DFT results

Formula & Symmetry & Functional & States at the Fermi level [per eV per atom] \\
\hline
VMn2Al3 & P4mm & r2SCAN & 0.39 \\
LaY₃B₂₄ & Pmmm & r2SCAN & 0.12 \\
WNi₄Pd & F4̄3m & r2SCAN & 0.77 \\
ordered ScHf₀.₅Zr₂Ti₀.₅ & P4/mmm & r2SCAN & 1.33 \\
Ba₂AgGa₃Ge₄ & P4̄m2 & r2SCAN & 0.35 \\
Ca₅Pa₃N₈ & R3̄m & r2SCAN & 0.47 \\
Sc₆PtAs₂S₃ & C2/m & r2SCAN & 0.53 \\
Cu4Al & I4/m & r2SCAN & 0.28 \\
La₂IrGa₂ & C2/m & r2SCAN & 0.80 \\
LaRh6GeSb3 & P-6m2 & r2SCAN & 0.55 \\
Pd₇GaGe₂ & I4/mmm & r2SCAN & 0.29 \\
Mg₃Hf₂NbN₆ & C2/m & r2SCAN & 0.16 \\
V2WMo & P4/mmm & r2SCAN & 0.70 \\
Mg₂TiIn₄ & I4/mmm & r2SCAN & 0.28 \\
ScNiIn & Pmma & r2SCAN & 0.74 \\
Pt₂MnGe & Cmcm & r2SCAN & 0.25 \\
Y₆Mg₅Al & Cmmm & r2SCAN & 0.98 \\
Y2ZrSi2 & P4/mbm & r2SCAN & 0.49 \\
Ca₃PdGe₃ & Cmcm & r2SCAN & 0.34 \\
Sc₄PdCu₂Al & R3̄m & r2SCAN & 0.70 \\
La₂InSn₅ & Pbam & r2SCAN & 0.47 \\
BaFeAgP & P4/nmm & r2SCAN & 0.36 \\
YCu2Zn10 & Fmmm & r2SCAN & 0.31 \\
Y247 (Ba₄Y₂Cu₇O₁₅) & - & r2SCAN & 0.18 \\
Cu7ZnAl4 & P-1 & r2SCAN & 0.18 \\
Ba₄AuAsO & Cmcm & r²SCAN+rVV10 & 0.32 \\
La₃Au₂Ga₃ & Cmcm & r2SCAN & 0.74 \\
Rb₂Mn₂US₆ & C2/m & r²SCAN+rVV10 & 0.15 \\
Hf₂TiAgC & P4/mmm & r2SCAN & 0.40 \\
LaPtP & P6̄m2 & r2SCAN & 0.40 \\
Ru₄Ga₃Sn & P4/mmm & r2SCAN & 0.78 \\
Mg₂NiAg & P4/mmm & r2SCAN & 0.34 \\